First-principles data

transition-state theory on r2SCAN+rVV10 gives the etch step (*Si)(*SiH)2SiH + CF2(g) → (*Si)(*SiH)SiH-CF2-*SiH (CF2 inserting into the Si-Si chain bond) on (110)-oriented silicon in which every top surface atom carries one H atom (A_cell = 1.25 nm²) (remark: this method missed its lab check on barriers) a common logarithm of the rate in s⁻¹ per empty site for crossing the barrier from the gas at 1 Torr and 25 °C of -3.2, a common logarithm of the rate in s⁻¹ per empty site for crossing the barrier from the gas at 1 Torr and 250 °C of -1.3, a common logarithm of the rate in s⁻¹ per empty site for crossing the barrier from the gas at 1 Torr and 600 °C of -0.2 and a log10 of the rate constant in s⁻¹ for reaction from the adsorbed state at 25 °C of 5.0.
ωB97M-V//r2SCAN+rVV10 predicts that hexafluorobutadiene adsorbed on bare anatase TiO2(101) (coverage 0.86 per nm², reacted: 2 of its F on 1 Ti, rearranged, and in the adsorbate 1 C-C bond formed) (remark: not checked against measurements; other products may be lower) has a reactive adsorption energy from the gas (negative if exothermic) of -1.20 eV.
DFT-PBEsol predicts that rutile TiO₂ with 2 Ti replaced by La and 1 oxygen vacancy in a supercell of 8 formula units (lowest-energy configuration found, relaxed to zero stress, space group P1, ideal rutile axes with a ≤ b, single domain at 0 K and constant strain) (remark: the same calculation in r2SCAN+rVV10 missed its lab check; the rutile cell is probably only metastable; the rutile cell is partly reconstructed; undoped rutile TiO2 comes out much too soft) has a mean static relative permittivity of 27.2, an εa(0) of 23.6, an εb(0) of 24.3 and a static dielectric constant along c of 33.6.
DFT-r2SCAN gives a nearest-neighbor Hᵢ–C_O pair in monoclinic Ga₂O₃ (charge +1, at a 3-fold site of O, C1 symmetry, atom: the defect's H, with 1 O as neighbours) a H···A distance (A = nearest acceptor faced by O–H, here O) of 1.45 Å, an O···O distance to the nearest acceptor that the O–H bond points toward of 2.49 Å and a ∠O–H···O (nearest acceptor faced by O–H) of 178 degrees.
ωB97M-V//ωB97X-D3(BJ) gives the NH₂⁺ + RuCl₂ + 2e⁻ fragmentation channel of gas-phase RuCl₂(NH₂) under electron impact (remark: not checked against measurements) a thermodynamic energy threshold E_thr at 0 K of 13.29 eV.
ωB97M-V/SMD//B3LYP-D4 gives transition state 1 of the Si(NH₂)₂(OH)-NHSiH₃ + H₂F₃⁻ reaction in water (Si-N cleavage, silicon nitride cluster model) (3 further explicit waters, etchant at 1 mol/L, associative path; at this point: Si-F forms) a Wiberg bond index (WBI) for the Si-N bond to the departing group of 0.82, a charge of the central Si in Knizia's intrinsic atomic orbital scheme of 1.81 e, an intrinsic atomic orbital (IAO) charge of the departing nitrogen of -1.18 e and a Wiberg bond index of the forming Si–F bond of 0.13.
DFT-r2SCAN gives a Ga atom (with a share of the trapped electrons; neighbours O at 1.89, 1.94 and 1.97 Å; nearest metal Zn at 2.36 Å; 2.51 Å from the defect) at interstitial H (charge -1; as a hydroxyl; nearest metals Ga at 2.3 Å, Ga at 2.5 Å, Ga at 2.6 Å, Zn at 3.1 Å and Zn at 3.1 Å) in amorphous Ga-Zn oxide (Ga:Zn = 1:2) (remark: a learned potential made the glass; metals trap two of the electrons, and in HSE06 such forms are almost never as stable as charge +1) a change in s-orbital occupation in the atomic sphere relative to the same atom in the defect-free structure of 0.12.
LAK on r2SCAN geometries predicts that an O atom (bonded to 1 In and 3 Zn; 3.56 Å from the defect) at interstitial H (charge -1; as a hydroxyl; nearest metals Ga at 2.4 Å, Zn at 2.5 Å, Ga at 2.5 Å, Zn at 2.7 Å and Zn at 2.8 Å) in a-InGaZnO₄ cooled at a rate of 3 × 10¹² K/s (remark: such values missed their lab check; a learned potential made the glass; it may ionize in a larger cell; metals trap two of the electrons, and in HSE06 such forms are almost never as stable as charge +1; includes a lasting rearrangement of the glass) has a C_Q(¹⁷O) of 2.50 MHz.
LDA on r2SCAN+rVV10 geometries gives La on the Hf sublattice paired with a missing O atom at the 180° ferroelectric domain wall on (100) in polar orthorhombic (Pca2₁) Hf₀.₅Zr₀.₅O₂ (tetragonal pattern maintained, in-register polar layers, cation planes alternating along the c axis, defect charge +1, sites (0, 0, 0) and (0.25, -0.25, 0.25) in nonpolar parent coordinates, O site with CN = 3, DW area per defect 51 Å²) (remark: not checked against measurements; the defect changes its form as the wall passes; the defect's form is only metastable; uncorrected for its images' field, which can attract the wall) a defect energy offset between the two domains, magnitude of 0.529 eV.
DFT (LDA) gives rock-salt MgO with 2 Be for Mg in 16 formula units (one quasi-random cell, (111) film clamped to the lattice of VN, space group P1, pseudocubic axes a ≤ b ≤ c, single domain at 0 K and fixed strain) (remark: not checked against measurements; r2SCAN+rVV10 misses the rise in permittivity seen in real (Be,Mg)O films) an effective out-of-plane k value over ±1 MV/cm of 9.61, an induced out-of-plane polarisation at a field of 1 MV/cm of 0.76 μC cm⁻² and an energy-storage density W at 1 MV/cm normal to the film of 0.38 J/cm³.
DFT-r2SCAN predicts that a nearest-neighbor Hᵢ–Ge_Al pair in alpha-Al₂O₃ (space group R3̄c, no. 167) (charge state 0, C3 symmetry) has a d(H–Ge) at the defect of 1.485 Å and a total magnetic moment (spin contribution) of 0 μ_B.
DFT-r2SCAN predicts that wurtzite AlN alloyed with Mg and V at 25% and 12.5% of the cation sites, respectively (relaxed lattice parameters and positions (zero stress), one Al₃₀Mg₁₂V₆N₄₈ SQS, no configurational averaging) (remark: the gap is narrow, which makes responses unsure) has a static relative permittivity εr normal to c at constant strain of 10.08 and a static dielectric constant along c at fixed strain of 12.80.
transition-state theory on r2SCAN+rVV10 gives Mo(CO)6 adsorbed on a full inhibitor layer of (dimethylamino)trimethylsilane (bound by SiMe3(NMe2) → SiC5H14N* + ½ H2; 2.0 per nm²), less one molecule per cell, on bare Mo(110) (1.54 nm² cell, gas at 10 Pa) (remark: not checked against measurements; the adsorbed molecule has taken so much charge that it has all but reacted; with estimated vibrations) a log10(θ) at adsorption-desorption equilibrium for the intact molecule, 250 °C, reactions ignored of 0.0.
scalar-relativistic MP2 predicts that the Be–Kr pair (neutral atoms, isolated) (b = 0 trajectory on the lowest electronic state found, as a function of relative translational energy) (remark: not checked against measurements) has an internuclear separation at closest approach for E = 1 eV of 2.248 Å, an internuclear separation at closest approach for E = 3 eV of 1.751 Å, an internuclear separation at closest approach for E = 10 eV of 1.371 Å, an internuclear separation at closest approach for E = 30 eV of 1.083 Å, an internuclear separation at closest approach for E = 100 eV of 0.772 Å and an internuclear separation at closest approach for E = 300 eV of 0.532 Å.
DFT-PBEsol gives H interstitial migration in fcc Rh (path: the lowest for long-range travel) (remark: this method missed its lab check) an Em(ΔV/V0 = -1.5%, hydrostatic strain) of 0.518 eV, an Em(ΔV/V0 = +1.5%, hydrostatic strain) of 0.451 eV, a lowest migration barrier over all orientations under -2% biaxial strain in the (111) plane of 0.505 eV, a lowest migration barrier over all orientations under +2% biaxial strain in the (111) plane of 0.333 eV, a minimum hopping barrier among orientations at ε = -1% under uniaxial stress σ ∥ [100] of 0.492 eV and a minimum hopping barrier among orientations at ε = +1% under uniaxial stress σ ∥ [100] of 0.475 eV.
LAK on r2SCAN geometries predicts that an In atom (bonded to 5 O and 1 H; to 6 O without the defect; 1.95 Å from the defect) at interstitial H (charge -1; as H on metal; nearest metals Ga at 1.7 Å, In at 2.0 Å, Ga at 3.1 Å, Ga at 3.2 Å and Ga at 3.2 Å) in amorphous oxide of In and Ga in the atomic ratio 1:5 (remark: such values missed their lab check, which had only other elements; a learned potential made the glass; usually not the lowest form at this charge; includes a lasting rearrangement of the glass) has a ¹¹⁵In quadrupole coupling C_Q (eQV_zz/h) of -269 MHz.
ωB97M-V//ωB97X-D3(BJ) predicts that gas-phase negative ion formation via e⁻ + ClNO₂ → NO₂ + Cl⁻ (remark: not checked against measurements) has a thermodynamic energy threshold E_thr at 0 K of -2.13 eV.
ωB97M-V//ωB97X-D3(BJ) predicts that gaseous TaF2 (name: tantalum difluoride) (remark: a ground state's spin is unsure) has a Ta 5d character of the orbital vacated on vertical ionization of 97 % and a root-mean-square orbital radius r_rms of the electron removed by vertical ionization of 1.3 Å.
LC-ωPBE + transition-state theory with a kT/h prefactor gives an interfacial Ge dangling bond (Si₂Ge back-bonds) at SiO₂ on unstrained Si₀.₅Ge₀.₅(001) (0.5 Å into the Si0.5Ge0.5 from interface 2, total charge 0, reaction: Ge• + H2 → Ge-H + H) (remark: one path at one site in one model; the released atom ends up bonded, not free; the same calculation in HSE06 missed its lab check) a log10 kf (kf in s⁻¹, ZPE-corrected) at 125 °C of -3.3 and a log10 kf (kf in s⁻¹, ZPE-corrected) at 400 °C of 3.6.
r2SCAN-D4//ωB97X-D3(BJ) gives the gas-phase dissociation Al(OEt)3 → Al(OEt)2 + OEt (remark: not checked against measurements; a structure keeps a stray imaginary mode) a dissociation energy at 0 K of 4.58 eV.
PBEsol on HSE06 geometries predicts that a Nb_Si center in quartz (SiO₂) (space group P3₂21, no. 154) (q = 0, S = 1/2, approximately C2 symmetry) has a total net spin on niobium atoms of 0.72 electrons, a total net spin on oxygen atoms of 0.27 electrons and a total net spin on silicon atoms of 0.01 electrons.
HSE06 on r2SCAN+rVV10 geometries gives wz-AlN with a cation-site La concentration of 16.7% (ε = +2% (biaxial), (0001) film, Al₄₀La₈N₄₈ SQS supercell, collective wurtzite-to-wurtzite inversion via the layered-hexagonal geometry) a calculated electronic band gap (at the transition state) of 3.21 eV.
r2SCAN+rVV10 gives AlMe2Cl adsorbed on Ge(100)-(2×1), with one OH and one H on each dimer, and every OH on the same side of the row (0.78 intact molecules per nm²) a surface deformation energy of 0.24 eV, an E(adsorbate in adsorbed geometry) − E(relaxed free adsorbate) of 0.45 eV, an interaction energy of the deformed adsorbate and surface of -2.61 eV and a nonlocal dispersion contribution to the adsorption energy of -0.34 eV.
rev-vdW-DF2 on r2SCAN+rVV10 geometries predicts that one NO molecule in amorphous Si₂₈B₆P₄O₇₅ (BPSG, 3 B : 2 P : 14 Si) (one cell's bottleneck, ring composition 4 Si, 1 B, 2 P, 7 O, center 1.88 Å from the nearest unperturbed host atom, shortest guest–host distance 2.33 Å (N–O)) (remark: not checked against measurements; the glass is a bond-switching model; the search can miss sites where the gas takes an electron or reacts) has a gas permeation barrier, taken as the maximum insertion energy along the easiest path through the glass with respect to the free gas of 1.04 eV and an energy barrier for diffusion along the easiest path through the glass (highest point minus lowest-energy site) of 1.37 eV.
ωB97M-V/SMD//B3LYP-D4 gives Si nitride Si-N scission by HF (Si(NHSiH₃)(NH₂)₂-NHSiH₃ cluster, aqueous phase) (associative pathway, 3 additional explicit waters, etchant concentration 1 mol/L) (remark: this method missed its lab check) a Gibbs free energy of the reactant complex relative to the separated reactants at 25 °C of 3.6 kJ/mol, a G_rel of the 1st TS (forming Si–F bond, 25 °C, zero at separated reactants) of 12.7 kJ/mol, a G(first intermediate, adduct) − G(separated reactants) at 25 °C of -46.7 kJ/mol, a relative Gibbs energy of the adduct INT2 (25 °C, separated reactants as zero) of 21.4 kJ/mol, a Gibbs energy ΔG at 25 °C of the third intermediate (an adduct) referenced to infinitely separated reactants of -5.7 kJ/mol and a G(product complex) − G(separated reactants) at 25 °C of -73.4 kJ/mol.
r2SCAN+rVV10 predicts that a free-standing (101) film of 8 cation layers cut from polar orthorhombic (Pca21) HfO2 (polar axis c, with 2 × (O replaced by 2 F) on each face per 36 Å² cell) (remark: not checked against measurements; it may have no barrier to the lower form; only metastable) has a mean bond length of F bound to 1 cation (at the polarization's positive face) of 1.89 Å, a mean Bader charge of F bound to 1 cation (at the polarization's positive face) of -0.67 e, a mean cation–F bond length for 2-coordinate F on the positively polarized surface of 2.13 Å, an avg. Bader charge of F (CN = 2, +P surface) of -0.77 e, a mean cation–F bond length for 3-coordinate F on the positively polarized surface of 2.26 Å and an avg. Bader charge of F (CN = 3, +P surface) of -0.78 e.
r2SCAN-D4//PBE0-D3(BJ) gives the gas-phase reaction ZnCl(NHMe) → ZnCl + NHMe (remark: not checked against measurements) an enthalpy of bond dissociation at 298 K of 283.8 kJ/mol.
DFT-HSE06 predicts that a Sb_Ga center in wurtzite GaN (most stable configuration of each charge state) (remark: not checked against measurements) has a Fermi level above EV at which the stable charge state changes between +1 and 0, for a hydrostatic volume change of -1.5% of 2.779 eV, a Fermi level above EV at which the stable charge state changes between +1 and 0, for a hydrostatic volume change of +1.5% of 2.727 eV, a (+1/0) charge transition level above the VBM at -2% biaxial strain in the (001) plane of 2.631 eV, a (+1/0) charge transition level above the VBM at +2% biaxial strain in the (001) plane of 2.792 eV, a CTL (+1/0) referenced to the valence band edge at -1% strain, uniaxial loading along [100] of 2.695 eV and a CTL (+1/0) referenced to the valence band edge at +1% strain, uniaxial loading along [100] of 2.752 eV.
DFT (LDA) gives a stack of α-In2Se3 (fourfold side down), α-In2Se3 (fourfold side up) and α-In2Se3 (fourfold side down) (bottom to top) in AbBcA CaBbC AbBcA stacking (stacking sequence read from the bottom up, capital letters denote anions) (remark: not checked against measurements) an Ev vs. top-surface vacuum level of -6.416 eV and a CBM vs. vacuum (top surface) of -6.070 eV.
r2SCAN+rVV10 predicts that a shorted capacitor of wurtzite Al0.67Sc0.33N (0001) between Mo(110) electrodes (8 cation planes thick, ordered alloy with zigzag chains of the rarer cation, bcc Mo strained to fit the film, abrupt single-domain model, with 1 N added for each outermost cation at its top interface, polarized toward the top interface, planes counted from the interface that the polarization points away from) (remark: not checked against measurements) has a layer-resolved out-of-plane cation–anion polar shift (cation layer 1) of 0.56 Å, a layer-resolved out-of-plane cation–anion polar shift (cation layer 2) of 0.53 Å, a layer-resolved out-of-plane cation–anion polar shift (cation layer 3) of 0.53 Å, a layer-resolved out-of-plane cation–anion polar shift (cation layer 4) of 0.54 Å, a layer-resolved out-of-plane cation–anion polar shift (cation layer 5) of 0.54 Å and a layer-resolved out-of-plane cation–anion polar shift (cation layer 6) of 0.53 Å.
transition-state theory on optB88-vdW//r2SCAN+rVV10 gives the reaction EtSH → C2H5S* + H* (EtSH = ethanethiol) on clean Ru(0001) (1.01 nm² periodic slab, gas held at 10 Pa) (remark: r2SCAN+rVV10 missed its lab check on sticking probabilities) a log10 of the site-normalized net reaction rate in s⁻¹ at 150 °C, with competing channels neglected of 4.5, a log10 of the site-normalized net reaction rate in s⁻¹ at 250 °C, with competing channels neglected of 4.5, a log10 of the site-normalized net reaction rate in s⁻¹ at 350 °C, with competing channels neglected of 4.4 and a log10 of the site-normalized net reaction rate in s⁻¹ at 450 °C, with competing channels neglected of 4.4.
ωB97M-V//ωB97X-D3(BJ) predicts that gaseous Mo(NH2)4 (name: tetraamidomolybdenum) has a spin multiplicity of the ground state of 1.